DFT results

| Crystal | Symmetry | Case | Functional | Remark | Result |
|---|---|---|---|---|---|
| methylated amorphous SiO2 (a model of SiOCH), with 2.8 Si-CH3 and 1.4 OH per nm² | - | Si2Cl6 adsorbed, 1.45 nm² cell | transition-state theory on optB88-vdW//r2SCAN+rVV10 | not checked against measurements; one patch of a glass that a learned potential made; the slab may have a lower form | Arrhenius activation energy of molecular desorption (250 °C) 0.63 eV; log10 of the rate constant of molecular desorption in s⁻¹ (150 °C) 9.3; log10 of the rate constant of molecular desorption in s⁻¹ (250 °C) 10.7; log10 of the rate constant of molecular desorption in s⁻¹ (350 °C) 11.7; log10 of the rate constant of molecular desorption in s⁻¹ (450 °C) 12.4 |
| ferroelectric orthorhombic phase of ZrO2 with 6.25% Ce on cation sites, the dopants filling neighbouring cation layers perpendicular to [010] one after another | - | stress-free, Zr30Ce2O64 cell, uniform polarization reversal with the polar and spacer layers swapping roles | r2SCAN+rVV10 | - | volume per cation site (at the transition state) 34.43 Å³; calculated band gap (at the transition state) 2.63 eV |
| non-crystalline InGaZnO4 | - | O atom (bonded to 2 In and 1 Ga; 3.87 Å from the defect) at an O vacancy holding two H (charge +2; as one H on metal and a hydroxyl; the missing O was bonded to 2 In, 1 Ga and 1 Zn; nearest metals Ga at 2.0 Å, In at 2.2 Å, Zn at 2.5 Å, In at 2.5 Å and Zn at 3.2 Å) | HSE06 on r2SCAN geometries | such values missed their lab check; a learned potential made the glass | quadrupole coupling C_Q of ¹⁷O 4.77 MHz |
| slab model of the antipolar orthorhombic Pbca HfO2 (010) surface (free-standing, 6 cation layers) | - | indexed on a 10.0 × 5.2 × 5.0 Å cell, with 5 H2O taken up on each face per 50 Å² cell | r2SCAN+rVV10 | not checked against measurements | mean bond length of O bound to 3 cations (at the surface) 2.11 Å; mean Bader charge of O bound to 3 cations (at the surface) -1.33 e; mean bond length of OH bound to 1 cation (at the surface) 2.09 Å; mean Bader charge of OH bound to 1 cation (at the surface) -0.69 e; mean bond length of OH bound to 2 cations (at the surface) 2.14 Å; mean Bader charge of OH bound to 2 cations (at the surface) -0.67 e |
| 4H-silicon carbide | - | zinc incorporated on the silicon sublattice, in its lowest form at each charge | HSE06 hybrid DFT | not checked against measurements | lowest principal value of the elastic dipole (positive if it expands the crystal) (charge -1, Fermi level at the valence band top) 2.3 eV; middle principal value of the elastic dipole (positive if it expands the crystal) (charge -1, Fermi level at the valence band top) 8.6 eV; highest principal value of the elastic dipole (positive if it expands the crystal) (charge -1, Fermi level at the valence band top) 13.0 eV |
| splitting of a free MoOCl(OH) molecule into neutral MoO(OH) and Cl fragments | - | - | B2GP-PLYP-D3(BJ)//ωB97X-D3(BJ) | not checked against measurements | bond dissociation energy at 0 K 4.35 eV |
| interstitial metal atom, Tl, in organosilicate low-k dielectric (SiCOH) with [CH3]/[Si] = 2/3 | - | charge +1, Fermi level at mid-gap, mean over cells' lowest sites | HSE06 on r2SCAN geometries | not checked against measurements; the glass is a bond-switching model | solution energy (against a free Tl atom) -1.77 eV |
| bare Mo(110) slab | - | MoCl5 adsorbed on a full inhibitor layer of 2,2,6,6-tetramethyl-3,5-heptanedione (enol) (bound by Hthd → C11H19O2* + ½ H2; 1.3 per nm²), less one molecule per cell,, 1.54 nm² cell | rev-vdW-DF2//r2SCAN+rVV10 | not checked against measurements; its electronic state is in doubt | molecular adsorption energy (negative if bound) -6.73 eV |
| TiO2 (anatase) (101) surface, clean before treatment, with O loss of 0.9 atoms/nm² compensated by 2 F per lost O | - | 1.16 nm² cell | r2SCAN+rVV10 | - | mean Bader charge before the modification (surface Ti bonded to 1 F of the added atoms) 2.33 e; mean Bader charge after the modification (surface Ti bonded to 1 F of the added atoms) 2.38 e; mean length of the intact back bonds to O before the modification (surface Ti bonded to 1 F of the added atoms) 1.999 Å; mean length of the intact back bonds to O after the modification (surface Ti bonded to 1 F of the added atoms) 1.941 Å |
| amorphous Al2O3 surface bearing 7.2 OH groups per nm² | - | reaction GaMe3 → GaMe2* + Me* (GaMe3 = trimethylgallium), 1.11 nm² cell | r2SCAN+rVV10 | one patch of a glass that a learned potential made; other bonds change too; the slab has a lower form | Ga-O distance at the transition state (a bond that the reaction forms) 2.36 Å; C-Al distance at the transition state (a bond that the reaction forms) 2.11 Å; Ga-C distance at the transition state (a bond that the reaction breaks) 2.69 Å; lower bound on the transition state's imaginary frequency 125 cm-1 |
| amorphous In-Ga-Zn oxide (In:Ga:Zn = 10:1:1) | - | O atom (bonded to 4 In at 2.11 to 2.33 Å), defect-free, quenched sample 1 | LAK on r2SCAN geometries | such values missed their lab check; a learned potential made the glass; the sign means little, as η is near 1 | quadrupole coupling C_Q of ¹⁷O 2.10 MHz |
| CH3C(CH2)CH3/Ru(10-11) | - | - | rev-vdW-DF2 | this method missed its lab check on binding energies | harmonic free energy of adsorption at 10 Pa (200 °C) -0.34 eV; harmonic free energy of adsorption at 10 Pa (300 °C) -0.07 eV; harmonic free energy of adsorption at 10 Pa (400 °C) 0.20 eV |
| NH3-assisted hydrolysis of the Si–Si bond in the silicon cluster model SiH(SiH3)2-SiH3 in aqueous solution | - | 3 further explicit waters, etchant at 1 mol/L, associative path | LC-ωPBE-D3(BJ)/SMD//B3LYP-D4 | this method missed its lab check | Gibbs energy of the reactant complex relative to the separated reactants (25 °C) 28.5 kJ/mol; Gibbs energy of the first transition state relative to the separated reactants (Si-O forms, 25 °C) 85.0 kJ/mol; Gibbs energy of the first intermediate relative to the separated reactants (adduct, 25 °C) 77.5 kJ/mol; Gibbs energy of the second transition state relative to the separated reactants (Si-Si breaks, 25 °C) 113.3 kJ/mol; Gibbs energy of the second intermediate relative to the separated reactants (with the bond broken and a new group on the center, 25 °C) 96.3 kJ/mol; Gibbs energy of the third transition state relative to the separated reactants (H transfer, 25 °C) 98.6 kJ/mol |
| a vacancy on an outer site of N in free-standing monolayer WSi2N4 | - | - | r2SCAN+rVV10 | such values missed their lab check | transition level above valence band (+1/0) 0.02 eV; transition level below conduction band (+1/0) 2.22 eV; transition level relative to the vacuum level (+1/0) -5.19 eV; transition level above valence band (0/-1) 1.11 eV; transition level below conduction band (0/-1) 1.13 eV; transition level relative to the vacuum level (0/-1) -4.11 eV |
| near-interface oxygen vacancy in a-Al2O3/a-InGaZn4O7 | - | 6.7 Å into the amorphous InGaZn4O7 from interface 2, total charge 0, reaction: the O vacancy + H2 → 2 H on its cations | HISS + transition-state theory with a kT/h prefactor | one path at one site in one model; the products have a lower arrangement; not checked against measurements | log10 of the zero-point-corrected reverse rate per second (at 125 °C) -1.1; log10 of the zero-point-corrected reverse rate per second (at 400 °C) 4.9 |
| non-crystalline In2O3 | - | O atom (bonded to 4 In; 3.10 Å from the defect) at interstitial H (charge -1; as a hydroxyl; nearest metals In at 2.6 Å, In at 2.7 Å, In at 2.7 Å, In at 2.8 Å and In at 2.9 Å) | r2SCAN meta-GGA | not checked against measurements; a learned potential made the glass; it may ionize in a larger cell; metals trap two of the electrons, and in HSE06 such forms are almost never as stable as charge +1; without the cell's charged background, about 0.2 eV higher per unit of positive charge; with the core hole its sign may differ | initial-state O 1s binding-energy shift (relative to its element's mean in the defect-free film) -0.31 eV; initial-state O 1s binding-energy shift (relative to the same atom without the defect) -0.07 eV |
| parallel bilayer of GaS on H-MoTe2 midway between AbA BccB and AbA CaaC stacking | - | sites lettered from the bottom, anions in capitals, strained to a common lattice | rev-vdW-DF2 in Quantum ESPRESSO on VASP's geometries | not checked against measurements; sensitive to the choice of valence shells | energy relative to AbA BccB stacking 19.90 meV per unit cell |
| gas-phase bond cleavage in MoHCl4⁻ yielding MoHCl3 + Cl⁻ | - | - | ωB97M-V//ωB97X-D3(BJ) | not checked against measurements | dissociation energy at 0 K 2.28 eV |
| CH3NC(CH2)NCH2 adsorbed on Si-terminated MnP-type RhSi(011) (axes b < a < c) | - | - | RPBE//rev-vdW-DF2 | the same calculation in rev-vdW-DF2 missed its lab check | formation energy (against CH4(g), NH3(g) and H2(g)) 6.60 eV |
| gas-phase oxidative addition Mo(CH2CHCH2)Cp(CO) + HCl → MoH(CH2CHCH2)CpCl(CO) | - | - | ωB97M-V//ωB97X-D3(BJ) | this method missed its lab check on activation energies; part of the path wasn't followed, so the barrier may be higher | activation enthalpy at 298 K (from separated reactants, singlet path) -44.7 kJ/mol |
| CH3N(C)CCHN(CH2)CH2* → CH2N(CH2)CHC* + CH3NC* on Ni-terminated δ-Ni2Si(100) (lattice parameters b < a < c) | - | - | harmonic transition-state theory on rev-vdW-DF2 | this method missed its lab check on barriers | log10 of the forward rate constant in s⁻¹ (200 °C) 3.2; log10 of the forward rate constant in s⁻¹ (300 °C) 5.1; log10 of the forward rate constant in s⁻¹ (400 °C) 6.4; log10 of the backward rate constant in s⁻¹ (300 °C, per site at unit coverages) 2.3 |
| adsorption system of CO2 on hydroxylated Y2O3(111) (bixbyite), 3.1 bridging OH nm^-2 | - | coverage 0.52 per nm², intact | r2SCAN+rVV10 | - | net Bader charge on the adsorbate -0.31 e; vacuum level shift on adsorption 0.55 eV |
| CH3* dissociation to CH2* + H* on the (110) face of the γ phase of TiAl, Al-terminated | - | - | rev-vdW-DF2 | not checked against measurements | reaction energy (each species adsorbed separately) -0.66 eV |
| tungsten disilicide | I4/mmm, #139 | C11b structure, in shear on (011) along [100], other stresses relaxed | r2SCAN meta-GGA | - | lowest phonon frequency (over a small supercell's wavevectors without the translations, negative if imaginary, at 10.5% shear strain) 3.51 THz; lowest phonon frequency (over a small supercell's wavevectors without the translations, negative if imaginary, at 14% shear strain) 2.64 THz |